crystal, space group, system, method, remark, result
the gas-phase ion-pair formation e⁻ + CoO(OH)2 → CoO(OH)⁺ + OH⁻ + e⁻, -, -, CCSD(T)//ωB97X-D3(BJ), not checked against measurements; some of this molecule's thresholds have a large triples correction; a ground state's spin is unsure, thermochemical threshold at 0 K 11.32 eV
(101)-oriented alpha-cristobalite SiO2 with 4.9 surface NH2 sites per nm², -, "band of the C-H stretch of CH3 bonded to N (the lower in wavenumber of 2 such; one mode per cell) at the reacting site after the step N-H* + Hf(NEtMe)4 → N-Hf(NEtMe)3* + HNEtMe, A_cell = 1.6 nm²", rev-vdW-DF2, one of several forms of this termination; the product may have lower forms, average length of the stretching bonds 1.113 angstrom
Mo, Im-3m, "(5 4 -1) surface, unreconstructed, vicinal to (110)", RPBE on rescaled PBEsol geometries, not checked against measurements, E_vac − EF 4.21 eV
W_Zr in free-standing monolayer 1T-ZrS2, -, -, r2SCAN+rVV10 + SOC, such values missed their lab check, E(+1/+2) - E_VBM 0.23 eV; E_CBM - E(+1/+2) 1.26 eV; ε(+2/+1) vs. vacuum -6.53 eV; E(0/+1) - E_VBM 0.68 eV; E_CBM - E(0/+1) 0.81 eV; ε(+1/0) vs. vacuum -6.07 eV
"HfO2 with the monoclinic P21/c structure, Y acceptors on 12.5% of the cation sublattice, O-site vacancies (3.12%) providing charge compensation", -, "coherent with the (111) plane of the polar phase at +2% biaxial strain, in its own most stable orientation, one SQS supercell (Hf28Y4O62)", r2SCAN+rVV10, -, mean BEC of Y 3.94 e; mean BEC of Hf 5.08 e; mean BEC of O -2.55 e
ThCr2Si2-type SrCo2Si2, I4/mmm, r2SCAN structure, LAK, -, vF (Fermi-surface average) 5.82 ×10⁵ m/s
"tetragonal ZrO2:Y,Nb (P42/nmc, 6.25% Y and 6.25% Nb relative to all cations)", -, "fully relaxed Zr28Y2Nb2O64 supercell, one special quasi-random structure", hybrid DFT (HSE06), not checked against measurements, average high-frequency dielectric constant ε∞ 4.73
"Si(100)-(2×1), with one H on each dimer atom", -, "reaction butanal → C4H8O(H)* (in which the surface's Si-H bond parts, with what it took from the surface in brackets), 1.18 nm² cell, gas at 10 Pa", transition-state theory on ωB97M-V//r2SCAN+rVV10, r2SCAN+rVV10 missed its lab check on sticking probabilities; with estimated vibrations, "log10 k_fwd (k_fwd in s⁻¹, adsorbed reactant) at 250 °C -1.6"
InGaZnO4 quenched into the amorphous state at 270 K ps⁻¹, -, "Ga atom (bonded to 4 O; 1.70 Å from the defect) at an O vacancy (charge +2; the missing O was bonded to 1 In, 1 Ga and 1 Zn; nearest metals Ga at 1.7 Å, Zn at 2.4 Å, In at 2.9 Å, Zn at 3.1 Å and In at 3.6 Å)", HSE06 on r2SCAN geometries, such values missed their lab check; a learned potential made the glass; the structure isn't a minimum in HSE06, ⁷¹Ga QCC (C_Q) 19.9 MHz
aqueous-phase conversion of [SnCl3(OH)(H2O)2] to [SnCl4(H2O)2] with uptake of Cl⁻ and H⁺ and release of H2O, -, -, PBE0-D3(BJ)/SMD//B3LYP-D4 with 12 explicit outer waters, "not checked against measurements, and ωB97M-V/SMD's mean absolute error on binding constants is 1.8 log units", log K at 25 °C 0.1
zinc-blende gallium(III) arsenide, -, "zinc atom occupying a gallium lattice site, q = -1, defect density 1×10²⁰ cm⁻³, without phonon-carrier scattering", r2SCAN + T-matrix and Boltzmann transport, this method missed its lab check on dopants that give free carriers; the defect's scattering is probably a little low; the change in the bonds probably reaches beyond the atoms calculated, average phonon-defect scattering rate at 0.5 THz 0.0030 ns⁻¹; average phonon-defect scattering rate at 1 THz 0.056 ns⁻¹; average phonon-defect scattering rate at 1.5 THz 0.51 ns⁻¹; average phonon-defect scattering rate at 2 THz 4.6 ns⁻¹; average phonon-defect scattering rate at 3 THz 10 ns⁻¹; average phonon-defect scattering rate at 4 THz 0.54 ns⁻¹
Pca21-phase HfO2 with tin on 3.12% of its cation sites and charge-uncompensated vacancies on 3.12% of its O sites, -, "fully relaxed Hf31SnO62 supercell, one special quasi-random structure", DFT (r2SCAN), not checked against measurements, mean static dielectric constant at fixed strain 22.3; average high-frequency dielectric constant ε∞ 4.99; clamped static relative permittivity along a (long axis) 19.9; clamped static relative permittivity along b 23.4; static dielectric constant along the polar c axis at fixed strain 23.6